Relaxed structures from a DFT study of a free-standing 0.42 nm thick (110) film of PtAl2 (Fm-3m); 2 atomic layers

They can include metastable forms, forms that only their symmetry keeps from distorting, and reference structures, such as a clean host or a free molecule. Many lattices were held, and may come from another functional.

A film (4 Al and 2 Pt atoms), relaxed in PBEsol:
6
Lattice="4.172 0 0 0 5.9 0 0 0 17.1" pbc="T T F"
Al 2.086 1.425 7.546
Al 2.086 4.475 7.546
Pt 0 0 7.613
Pt 2.086 2.95 9.487
Al 0 1.525 9.554
Al 0 4.375 9.554

A film (4 Al and 2 Pt atoms), relaxed in r2SCAN:
6
Lattice="4.172 0 0 0 5.9 0 0 0 17.1" pbc="T T F"
Pt 0 0 7.634
Al 2.086 1.385 7.591
Al 2.086 4.515 7.591
Al 0 1.565 9.509
Pt 2.086 2.95 9.466
Al 0 4.335 9.509
